First-principles data

Calculations on trigonal InMnCsCl₆ in P312, No. 149 with PET-OMat-S (machine-learned potential) yield a G_H of 6.42 GPa, a VRH Young's modulus of 16.91 GPa, an elastic stiffness c11 of 31.81 GPa, an elastic stiffness c12 of 14.91 GPa, an elastic stiffness c13 of 9.44 GPa and an elastic stiffness c33 of 17.10 GPa.

With MACE-MPA-0 (machine-learned potential), we obtain for monoclinic Ru₃Sr₂O₈ in C2/m, No. 12 a G_H of 21.57 GPa, a VRH Young's modulus of 60.13 GPa, a ν (Hill average) of 0.394, a longitudinal wave speed c_L in a polycrystal of 4.740 km/s, an aggregate shear-wave velocity V_S of 1.984 km/s and a Debye temperature Θ_D from the average sound velocity of 276.3 K.

Calculations on tetragonal Cs₂GeCl₄Br₂ in I4/mmm, No. 139 with DFT-PBEsol yield a G_H of 6.55 GPa, a VRH Young's modulus of 16.63 GPa, an elastic stiffness c11 of 22.75 GPa, an elastic stiffness c12 of 6.00 GPa and an elastic stiffness c13 of 8.69 GPa.

Calculations on tetragonal ordered Hf₀.₅Ti₁.₅IrAl₈ in I4mm, No. 107 with PET-OMat-S (machine-learned potential) yield a G_H of 58.81 GPa, a VRH Young's modulus of 150.0 GPa, a maximum zone-centre phonon frequency ω_max of the modelled cell of 432.2 1/cm, a Hf₂IrAl₈–Ti₂IrAl₈ mixing energy (P4/mmm endmembers as reference) of 0.748 meV per atom, a ν (Hill average) of 0.275 and a longitudinal wave speed c_L in a polycrystal of 6.033 km/s.

With PET-MAD-S 1.6 (machine-learned potential), we obtain for trigonal AlBaLiF₆ in P312, No. 149 a G_H of 23.54 GPa, a VRH Young's modulus of 62.05 GPa, an elastic stiffness c11 of 85.58 GPa, an elastic stiffness c12 of 35.66 GPa, an elastic stiffness c13 of 43.19 GPa and an elastic stiffness c33 of 98.82 GPa.

Calculations on orthorhombic CuCd₂MgO₄ in Cmmm, No. 65 with DFT-PBEsol yield a G_H of 46.92 GPa, a VRH Young's modulus of 126.4 GPa, a maximum zone-centre phonon frequency ω_max of the modelled cell of 523.2 1/cm, a maximum local spin moment of 0.559 μB, a ν (Hill average) of 0.347 and a longitudinal wave speed c_L in a polycrystal of 5.483 km/s.

Calculations on tetragonal AlMg₂NaS₄ in I4̄2m, No. 121 with DFT-r2SCAN yield a G_H of 16.61 GPa, a VRH Young's modulus of 44.94 GPa, an elastic stiffness c11 of 83.83 GPa, an elastic stiffness c12 of 42.18 GPa, an elastic stiffness c13 of 47.49 GPa and an elastic stiffness c33 of 47.14 GPa.

With MACE-MPA-0 (machine-learned potential), we obtain for tetragonal RhLaGeO in P4/nmm, No. 129 a G_H of 47.48 GPa, a VRH Young's modulus of 124.3 GPa, an elastic stiffness c11 of 186.8 GPa, an elastic stiffness c12 of 90.27 GPa, an elastic stiffness c13 of 73.76 GPa and an elastic stiffness c33 of 140.3 GPa.

Calculations on orthorhombic Cu₃Ag₇ in Amm2, No. 38 with EAM (force field) yield a G_H of 36.85 GPa, a VRH Young's modulus of 100.4 GPa, a ν (Hill average) of 0.362, a longitudinal wave speed c_L in a polycrystal of 4.104 km/s, an aggregate shear-wave velocity V_S of 1.908 km/s and a Debye temperature Θ_D from the average sound velocity of 256.5 K.

Measurements on Co0.4Ni0.6 (alloy, Fm-3m) find a Young's modulus of 199.07 GPa (film, electrodeposited). Calculations on rhombohedral Ni₃Co₂ in R3̄m, No. 166 with MEAM (force field) yield a G_H of 93.40 GPa, a VRH Young's modulus of 244.8 GPa, an elastic stiffness c11 of 349.2 GPa, an elastic stiffness c12 of 144.3 GPa, an elastic stiffness c13 of 145.0 GPa and an elastic stiffness c33 of 369.3 GPa.

Calculations on tetragonal AuAg₅Pd₂Hf₄ in I4mm, No. 107 with MACE-MPA-0 (machine-learned potential) yield a G_H of 29.77 GPa, a VRH Young's modulus of 83.40 GPa, a maximum zone-centre phonon frequency ω_max of the modelled cell of 165.7 1/cm, a Hf₂PdAu₃–Hf₂PdAg₃ mixing energy (P4mm endmembers as reference) of -3.534 meV per atom, a ν (Hill average) of 0.401 and a longitudinal wave speed c_L in a polycrystal of 3.780 km/s.

With PET-OMAD-S (machine-learned potential), we obtain for orthorhombic PdIrLa in Imma, No. 74 a G_H of 43.93 GPa, a VRH Young's modulus of 119.4 GPa, a ν (Hill average) of 0.359, a longitudinal wave speed c_L in a polycrystal of 3.959 km/s, an aggregate shear-wave velocity V_S of 1.856 km/s and a Debye temperature Θ_D from the average sound velocity of 233.2 K.

Calculations on orthorhombic NiCoZr₄ in Cmme, No. 67 with MACE-MPA-0 (machine-learned potential) yield a G_H of 28.43 GPa, a VRH Young's modulus of 79.11 GPa, a maximum zone-centre phonon frequency ω_max of the modelled cell of 189.1 1/cm, a ν (Hill average) of 0.392, a longitudinal wave speed c_L in a polycrystal of 4.712 km/s and an aggregate shear-wave velocity V_S of 1.989 km/s.

With DFT-HSE06, we obtain for CrCoPt2 in P4/mmm (remark: doubtful) a G_H of 68.41 GPa, a VRH Young's modulus of 178.2 GPa, an elastic stiffness c11 of 226.2 GPa, an elastic stiffness c12 of 120.9 GPa, an elastic stiffness c13 of 108.4 GPa and an elastic stiffness c33 of 225.2 GPa.

With PET-OMAD-S (machine-learned potential), we obtain for Zr2Rh12AlGa in I4/mmm a G_H of 99.08 GPa, a VRH Young's modulus of 258.7 GPa, a maximum zone-centre phonon frequency ω_max of the modelled cell of 288.6 1/cm, a ZrRh₆Ga–ZrRh₆Al mixing energy (P4/mmm endmembers as reference) of -0.167 meV per atom, a ν (Hill average) of 0.305 and a longitudinal wave speed c_L in a polycrystal of 5.656 km/s.

Calculations on Ca5Mg4Y in P4/mmm with PET-OMat-S (machine-learned potential) yield a G_H of 12.20 GPa, a VRH Young's modulus of 31.39 GPa, an elastic stiffness c11 of 34.45 GPa, an elastic stiffness c12 of 18.71 GPa, an elastic stiffness c13 of 21.70 GPa and an elastic stiffness c33 of 28.30 GPa.

With PET-OMAD-S (machine-learned potential), we obtain for rhombohedral LuCsTe₂ in R3̄m, No. 166 a G_H of 14.18 GPa, a VRH Young's modulus of 36.41 GPa, an elastic stiffness c11 of 43.40 GPa, an elastic stiffness c12 of 15.44 GPa, an elastic stiffness c13 of 21.16 GPa and an elastic stiffness c33 of 53.88 GPa.

With MACE-MPA-0 (machine-learned potential), we obtain for monoclinic In₃Ag₂ in C2/m, No. 12 a G_H of 5.30 GPa, a VRH Young's modulus of 15.33 GPa, a ν (Hill average) of 0.447, a longitudinal wave speed c_L in a polycrystal of 2.578 km/s, an aggregate shear-wave velocity V_S of 0.801 km/s and a Debye temperature Θ_D from the average sound velocity of 96.18 K.

Calculations on rhombohedral NbTiC in R3m, No. 160 with SevenNet-l3i5 (machine-learned potential) yield a G_H of 57.49 GPa, a VRH Young's modulus of 150.8 GPa, an elastic stiffness c11 of 245.7 GPa, an elastic stiffness c12 of 92.64 GPa, an elastic stiffness c13 of 82.87 GPa and an elastic stiffness c33 of 200.2 GPa.

Calculations on trigonal Sn₂Ru₃Sc in P3̄m1, No. 164 with MACE-MPA-0 (machine-learned potential) yield a G_H of 87.31 GPa, a VRH Young's modulus of 225.8 GPa, an elastic stiffness c11 of 299.0 GPa, an elastic stiffness c12 of 123.5 GPa, an elastic stiffness c13 of 124.5 GPa and an elastic stiffness c33 of 295.3 GPa.

Calculations on orthorhombic Ca₃SO₅ in Imm2, No. 44 with DFT-HSE06 yield a G_H of 32.74 GPa, a VRH Young's modulus of 85.56 GPa, a ν (Hill average) of 0.307, a longitudinal wave speed c_L in a polycrystal of 6.297 km/s, an aggregate shear-wave velocity V_S of 3.326 km/s and a Debye temperature Θ_D from the average sound velocity of 454.1 K.

Calculations on orthorhombic Cs₄H₂FBr in Pmmm, No. 47 with PET-MAD-S 1.6 (machine-learned potential) yield a G_H of 6.96 GPa, a VRH Young's modulus of 17.71 GPa, a maximum zone-centre phonon frequency ω_max of the modelled cell of 638.0 1/cm, a ν (Hill average) of 0.273, a longitudinal wave speed c_L in a polycrystal of 2.472 km/s and an aggregate shear-wave velocity V_S of 1.382 km/s.

Calculations on tetragonal AgRaLiAs₂ in I4̄m2, No. 119 with PET-MAD-S 1.6 (machine-learned potential) yield a G_H of 29.24 GPa, a VRH Young's modulus of 73.59 GPa, an elastic stiffness c11 of 90.49 GPa, an elastic stiffness c12 of 27.80 GPa, an elastic stiffness c13 of 34.16 GPa and an elastic stiffness c33 of 83.63 GPa.

Calculations on rhombohedral Ni₆Pt in R3̄, No. 148 with PET-OMat-S (machine-learned potential) yield a G_H of 85.82 GPa, a VRH Young's modulus of 226.2 GPa, an elastic stiffness c11 of 344.1 GPa, an elastic stiffness c12 of 150.3 GPa, an elastic stiffness c13 of 127.6 GPa and an elastic stiffness c33 of 366.2 GPa.